Calculated properties

- a-Mg0.8Nd0.2O1.1/GaN: r2SCAN (remark: a learned potential made the glass) insulator density 4.10 g/cm^3, insulator ε∞ 3.27
- a-ErYO3/GaN: r2SCAN (remark: a learned potential made the glass) insulator density 6.78 g/cm^3, insulator ε∞ 3.76
- a-Si0.8Ba0.2O1.8/GaN: r2SCAN (remark: a learned potential made the glass) insulator density 2.91 g/cm^3, insulator ε∞ 2.31
- a-Al0.8Zn0.2O1.4/GaN: r2SCAN (remark: a learned potential made the glass) insulator density 3.06 g/cm^3, insulator ε∞ 2.63
- a-Zr0.6Y0.4O1.8/GaN: r2SCAN (remark: a learned potential made the glass) insulator density 5.14 g/cm^3, insulator ε∞ 4.19
- amorphous Tb0.9Hf0.1O1.55 on GaN: r2SCAN (remark: a learned potential made the glass) insulator density 8.01 g/cm^3, insulator ε∞ 3.88
- amorphous Al0.8Mg0.2O1.4 on GaN: r2SCAN (remark: a learned potential made the glass) insulator density 2.87 g/cm^3, insulator ε∞ 2.65
- a-Mg0.7Be0.3O/GaN: r2SCAN (remark: a learned potential made the glass) insulator density 2.77 g/cm^3, insulator ε∞ 2.80
- a-Be0.8Zr0.2O1.2/4H-SiC: r2SCAN (remark: a learned potential made the glass) insulator density 3.37 g/cm^3, insulator ε∞ 3.21
- a-Al0.9Ho0.1O1.5/GaN: r2SCAN (remark: a learned potential made the glass) insulator density 3.61 g/cm^3, insulator ε∞ 2.78
- a-Y0.6Ti0.4O1.7/4H-SiC: r2SCAN (remark: a learned potential made the glass) insulator density 4.41 g/cm^3, insulator ε∞ 4.08
- a-B0.7Y0.3O1.5/4H-SiC: r2SCAN (remark: a learned potential made the glass) insulator density 3.01 g/cm^3, insulator ε∞ 2.67